| crystal | space group | theory | result | observed |
|---|---|---|---|---|
| Cs2GeO3 | Cmce | HSE06 | calculated band gap 4.81 eV | - |
| PrLuO3 perovskite | - | r2SCAN | density 8.37 g/cm³; energy above competing phases -2 meV/atom | - |
| cubic LuTcMnAl | F-43m | PBE | density 8.88 g/cm³; energy above competing phases 242 meV/atom; cohesive energy 4.65 eV/atom; states at Fermi level 1.42 per eV per atom | - |
| tetragonal ZnGa2Se4 | P-42m | r2SCAN+rVV10 | Fröhlich coupling α of the electrons 0.41; binding of the electrons' large polaron 11.8 meV; Fröhlich coupling α of the holes 0.96; binding of the holes' large polaron 27.8 meV; mean energy of the longitudinal polar phonons 29 meV; static permittivity behind the polarons 10.1 | - |
| wurtz-stannite Li2CdSiS4 | - | r2SCAN+rVV10 | density 2.88 g/cm³; energy above competing phases -30 meV/atom; cohesive energy 3.85 eV/atom | density = 2.88 g/cm³ (orthorhombic, X-ray density) |
| tetragonal NaPdH2 | P4/mmm | phonons alone in PBEsol, at 300 K | mean free path of electrons at 300 K 36.5 nm | - |
| hexagonal LaCuSi | P63/mmc | r2SCAN | plasma energy in r2SCAN 2.37 eV; resistivity at 300 K of a square wire 8 nm wide in r2SCAN 67.4 μΩ cm; phonon-limited resistivity at 77 K by Ziman's formula in r2SCAN 7.75 μΩ cm; rise of the phonon-limited resistivity with temperature at 300 K in r2SCAN 0.36 % per K; Drude lifetime of the electrons at 300 K in r2SCAN 17.9 fs; ratio of the highest to the lowest resistivity by direction in r2SCAN 3.79 | - |
| orthorhombic CaHSeI | Ima2 | G₀W₀@r2SCAN (with r2SCAN's spin-orbit coupling added) | calculated least direct gap by G0W0 with spin-orbit coupling 5.65 eV; calculated excess of the least direct gap over the band gap by G0W0 with spin-orbit coupling 0.24 eV | - |